[r2SCAN meta-GGA] InGaZnO4 in a low-density amorphous state at 5.53 g/cm³, Ga atom (bonded to 5 O; 3.52 Å from the defect) at an O vacancy holding two H (charge +2; as one H on metal and a hydroxyl; the missing O was bonded to 1 In and 2 Ga; nearest metals Ga at 1.7 Å, In at 2.2 Å, Ga at 2.5 Å, Zn at 3.0 Å and Ga at 3.5 Å) (remark: not checked against measurements; a learned potential made the glass; without the cell's charged background, about 0.2 eV higher per unit of positive charge; with the core hole its sign may differ): Ga 1s binding energy shift in the initial-state approximation, relative to the Ga mean in the pristine film = 0.51 eV, Ga 1s BE shift (initial state only, same atom, defective minus pristine) = 0.08 eV